r²SCAN+rVV10 run on Cs6BaI8 (R-3) finished: computed least direct gap with spin-orbit coupling = 3.99 eV
r²SCAN+rVV10 run on RbHgF (P4/nmm) finished: computed least direct gap with spin-orbit coupling = 1.69 eV
r²SCAN+rVV10 run on CsRb2Tl3Br6 (C2/m) finished: computed least direct gap with spin-orbit coupling = 3.33 eV
r²SCAN+rVV10 run on TlPb₈O₄Br₉ (P4/n) finished: computed least direct gap with spin-orbit coupling = 2.74 eV
r2SCAN meta-GGA run on LiPaCS (R-3m) finished: computed least direct gap with spin-orbit coupling = 0.86 eV
r2SCAN meta-GGA run on AuScS₂ (R3m) finished: computed least direct gap with spin-orbit coupling = 1.52 eV
r²SCAN+rVV10 run on SbSe₆IF₆ (P2/c) finished: computed least direct gap with spin-orbit coupling = 1.75 eV
r²SCAN+rVV10 run on CsRb₄KSb₂ (P6̄m2) finished: computed least direct gap with spin-orbit coupling = 0.47 eV
r2SCAN meta-GGA run on Na₅SnP₃ (P2₁/c) finished: computed least direct gap with spin-orbit coupling = 1.54 eV
r2SCAN meta-GGA run on Ac(SeO₄)Cl (C2/m) finished: computed least direct gap with spin-orbit coupling = 3.96 eV
r²SCAN+rVV10 run on KNaBi₂Cl₈ (P2/m) finished: computed least direct gap with spin-orbit coupling = 2.27 eV
r²SCAN+rVV10 run on Sc₂TeS₂ (Immm) finished: computed least direct gap with spin-orbit coupling = 1.45 eV
r2SCAN meta-GGA run on Ta₂CoRhGe₂ (Pm) finished: computed least direct gap with spin-orbit coupling = 1.16 eV
r2SCAN meta-GGA run on In₂HfTeO₈ (Cmmm) finished: computed least direct gap with spin-orbit coupling = 1.97 eV
r2SCAN meta-GGA run on CsBaPaO₄ (I4mm) finished: computed least direct gap with spin-orbit coupling = 3.19 eV
r2SCAN meta-GGA run on Ce₂Te₇O₁₇Br₂ (P2/c) finished: computed least direct gap with spin-orbit coupling = 1.11 eV